First-principles data

TiSiC2 (R3m), -1% biaxial strain in the (0001) plane by PBEsol → volume 11.4 Å³/atom
Tl2HgSiSe4 (No. 121), +1.5% biaxial strain parallel to (100) by PBEsol → volume 26.6 Å³/atom
Sn2Si3C4Ge (No. 160), at a pressure of 6 GPa by r²SCAN → volume 13.9 Å³/atom
AuGeAs2 (No. 12), +0.75% biaxial strain parallel to (010) by HSE06 → volume 20.3 Å³/atom
Mn2AlPd9 (No. 164) by BEEF-vdW → volume 15.4 Å³/atom
LaTaN2S (P4mm) by r²SCAN → volume 18.0 Å³/atom
Zn5S2Se2Te (No. 44) by Stillinger-Weber (force field) → volume 23.0 Å³/atom
CoNi2Ga (No. 123), uniaxial strain ∥ [001]: -2% by HSE06 (remark: doubtful) → volume 11.7 Å³/atom
MoPb2 (I4/mcm) by r²SCAN → volume 22.7 Å³/atom
SrCu3Zn2 (No. 191) by r²SCAN → volume 16.6 Å³/atom
CuGaC4N4 (No. 215), uniaxial strain ∥ [111]: +1.5% by PBEsol → volume 19.5 Å³/atom
Sr4BaZn (No. 123) by HSE06 → volume 49.4 Å³/atom
MoNiAl2 (P4/mmm) by SevenNet-l3i5 (machine-learned potential) (remark: doubtful: it relaxed to a cell whose proportions differ from the given one's by over 8%) → volume 13.8 Å³/atom
VCuAu2 (No. 119) by MACE-MPA-0 (machine-learned potential) (remark: not the ground state) → volume 15.7 Å³/atom
Ag3Cu2 (No. 69) by r²SCAN → volume 15.0 Å³/atom
Rb4KH5 (No. 166) by LDA → volume 23.7 Å³/atom